Computed values

| Crystal | Symmetry | System | Functional | Remark | Result | experiment |
|---|---|---|---|---|---|---|
| Ni3Si | Pm-3m | - | PBEsol | - | volume 10.4 Å³/atom | - |
| Ta2Ru2IrCo3 | C2/m | - | PBE | doubtful: it includes the strain energy of another functional's geometry | formation energy -0.23 eV/atom | - |
| SiGe | R3m | +1% biaxial strain in the (11-20) plane | GFN1-xTB (tight binding) | doubtful: the gap is so narrow that the bands may be inverted | hole mass (harmonic mean over directions) 0.165 m_e | - |
| Ta5MoN6 | P-6m2, hexagonal | - | PET-OMat-S (machine-learned potential) | - | volume 10.8 Å³/atom | - |
| CuSiSb2 | P4/mmm | - | PW91+SOC | - | volume 20.7 Å³/atom | - |
| AgNbO3 | P4/mbm, tetragonal | - | HSE06@PBE | - | calculated band gap 2.81 eV | AgNbO3 (phase not stated): band gap = 2.7 eV |
| ordered Ga0.25Al0.75P0.75As0.25 | R3m, rhombohedral | ε_[0001] = -1.2%, uniaxial | LDA | - | volume 20.5 Å³/atom | - |
| Fe4SiO8 | P-1 | - | PBE+U | - | magnetic moment 0.00 μB/atom | - |